At the r2SCAN level, the B<sub>Si</sub>–P<sub>Si</sub> complex in α-quartz silica (charge 0, C1 symmetry, local vibrational mode: the 6th highest of 6, in a phonon gap) (remark: its lab check passed, but had no case like this) shows a harmonic wavenumber of 923 cm^-1 and an ω<sub>harm</sub> (defect B: ¹¹B → ¹⁰B) of 931 cm^-1.
According to rev-vdW-DF2, the band of the bend of GeH bonded to three Si (2 modes per cell) at the reacting site after the step SiH2Cl2(g) → SiHCl2* + H* (at neighbouring atoms of two dimers in one row (bare Ge and bare Ge)) on Si(001)-2×1 surface without adsorbates (computational cell 2.4 nm² in area) (remark: the product may have lower forms) has an ω<sub>harm</sub> (intensity-weighted mean) of 546 cm^-1.
At the rev-vdW-DF2 level, the band of the rock of CH3 bonded to Si (mixed with the antisymmetric Si-C stretch of CH3 bonded to Si; the 2nd highest in wavenumber of 3 such; 2 modes per cell) at the reacting site after the step N-H* + SiMe2(NMe2)2 → N-SiMe2(NMe2)* + HNMe2 on β-Si3N4(0001) with 6.0 NH2 and 6.0 NH per nm² (1.5 nm² cell) (remark: such values missed their lab check in r2SCAN+rVV10; the product may have lower forms) shows an ω<sub>harm</sub> (intensity-weighted mean) of 764 cm^-1.